DFT results

When MgCo6AsP3 [#187] is calculated with DFT (r2SCAN), the lattice constant a is 6.597 Å and the lattice constant c is 3.367 Å.
When Sr substituting for Ta in M-YTaO4 [C2/c] (1 in 4) is calculated with DFT (r2SCAN), the lattice constant a is 7.360 Å, the lattice constant b is 11.11 Å, the lattice constant c is 5.295 Å, the mean distance from the doped site to its 4 nearest neighbours is 2.418 Å and the change in volume per atom is 4.994 %.